Calculated properties

1. free-standing ZrO2 slab (parent phase: antipolar orthorhombic Pbca, orientation: (100), cation layers: 6), indexed on a 10.1 × 5.3 × 5.1 Å cell, bare: r2SCAN+rVV10 (remark: not checked against measurements) interlayer spacing between cation layers 1 and 2 (numbered from the surface, averaged over both faces) 2.275 Å, interlayer spacing between cation layers 2 and 3 (numbered from the surface, averaged over both faces) 2.715 Å, interlayer spacing between cation layers 3 and 4 (numbered from the surface, averaged over both faces) 2.321 Å
2. free-standing (100) slab of polar orthorhombic (Pca21) Hf0.5Zr0.5O2 with 6 cation layers, polar axis c, Hf and Zr in alternate planes, 1×2 cell, bare: r2SCAN+rVV10 (remark: not checked against measurements) interlayer spacing between cation layers 1 and 2 (numbered from the positively polarized surface) 2.652 Å, interlayer spacing between cation layers 2 and 3 (numbered from the positively polarized surface) 2.645 Å, interlayer spacing between cation layers 3 and 4 (numbered from the positively polarized surface) 2.638 Å, interlayer spacing between cation layers 4 and 5 (numbered from the positively polarized surface) 2.646 Å, interlayer spacing between cation layers 5 and 6 (numbered from the positively polarized surface) 2.664 Å
3. free-standing (100) slab of tetragonal (P42/nmc) HfO2 with 16 cation layers, indexed on a 3.6 × 3.6 × 5.2 Å cell, bare: r2SCAN+rVV10 (remark: not checked against measurements) interlayer spacing between cation layers 1 and 2 (numbered from the surface, averaged over both faces) 1.188 Å, interlayer spacing between cation layers 2 and 3 (numbered from the surface, averaged over both faces) 2.401 Å, interlayer spacing between cation layers 3 and 4 (numbered from the surface, averaged over both faces) 1.422 Å, interlayer spacing between cation layers 4 and 5 (numbered from the surface, averaged over both faces) 2.093 Å, interlayer spacing between cation layers 5 and 6 (numbered from the surface, averaged over both faces) 1.600 Å, interlayer spacing between cation layers 6 and 7 (numbered from the surface, averaged over both faces) 1.921 Å